Calculated properties

| Compound | System | Functional | Remark | Result |
|---|---|---|---|---|
| thermal (non-plasma) ALD process for ZrAl3 on Al-terminated D0_23 ZrAl3(110) with sequential ZrI4 and Al(CH3)3 exposures | doses: 10 Pa for 2 s then 100 Pa for 10 s, with 5 s purges | a mean-field microkinetic model on r2SCAN+rVV10//rev-vdW-DF2 (worse than guessing on published processes) | this model missed its lab check; saturation is unsure, as dense layers rebuild the surface; no growth of ZrAl3, with solid C favoured; that may be false, as this functional puts deposition too far uphill | net Al growth per cycle (200 °C) 0.017 atoms/nm²; net Zr growth per cycle (200 °C) 0.00 atoms/nm² |
| thermal ALD of CuAl on Al/Cu-terminated η2-CuAl(001) (axes b < c < a) from Cu(hfac)(cod), then Al(CH3)3, then H2 | doses: 10 Pa for 2 s then 100 Pa for 10 s then 100 Pa for 10 s, with 5 s purges, cod: 1,5-cyclooctadiene, hfac: hexafluoroacetylacetonate | a mean-field microkinetic model on RPBE//rev-vdW-DF2 (worse than guessing on published processes) | this model missed its lab check; the precursor already loosens a ligand as it lands; the model has no sink for the precursor's carbon, so any that stays limits growth; saturation is unsure, as dense layers rebuild the surface; the cycles deposit an excess of the co-reactant's metal, with solid C favoured; the co-reactant alone keeps depositing its own metal; not yet steady | net Al growth per cycle (400 °C) 22 atoms/nm²; net Cu growth per cycle (400 °C) 0.0088 atoms/nm² |
| thermal ALD of CuAl2 on Al/Cu-terminated θ-CuAl2(101) from [CuCl]3, then AlH(CH3)2 | doses: 10 Pa for 2 s then 100 Pa for 10 s, with 5 s purges | a mean-field microkinetic model on RPBE//rev-vdW-DF2 (worse than guessing on published processes) | this model missed its lab check; growth may be false or begin too cold, as the functionals may put it too far downhill; growth from the precursor alone may be false; saturation is unsure, as dense layers rebuild the surface; self-limited growth, off the film's composition; the amount may depend on the film's assumed reach | net Al growth per cycle (100 °C) 25 atoms/nm²; net Cu growth per cycle (100 °C) 28 atoms/nm² |
| thermal ALD Ni2Al3 on an Al-terminated Ni2Al3 (10-11) substrate, with a Ni(C5H5)(NO) dose followed by an Al(CH3)3 dose | doses: 10 Pa for 2 s then 100 Pa for 10 s, with 5 s purges | a mean-field microkinetic model on RPBE//rev-vdW-DF2 (worse than guessing on published processes) | this model missed its lab check; growth from the precursor alone may be false; the model has no sink for the precursor's carbon, so any that stays limits growth; no growth of Ni2Al3, with solid C favoured; that may be false, as this functional puts deposition too far uphill; the co-reactant alone keeps depositing its own metal | net Al growth per cycle (300 °C) 0.00 atoms/nm²; net Ni growth per cycle (300 °C) 0.00 atoms/nm²; net Al growth per cycle (400 °C) 0.00 atoms/nm²; net Ni growth per cycle (400 °C) 0.00 atoms/nm² |